Calculated properties

We ran PBEsol on the Rh-Cu compound Rh$_3$Cu (space group P4/mmm) (with the lattice vectors of Ag$_3$Cu) (remark: doubtful) and found that its Fermi-surface average of v$_F$ is 3.251 10⁵ m/s.
When the Sc-Ni-Zn compound Sc$_2$NiZn (space group P4/mmm) is calculated with PBEsol (remark: doubtful), the Fermi-surface average of v$_F$ is 4.242 10⁵ m/s.
When Sr2Ir (space group Fm-3m) is calculated with rev-vdW-DF2, the Fermi-surface average of v$_F$ is 3.587 10⁵ m/s.
When MoGeO2 (space group R-3m) (-2% uniaxial strain along [11-20]) is calculated with rMS-RPBEl, the Fermi-surface average of v$_F$ is 6.238 10⁵ m/s.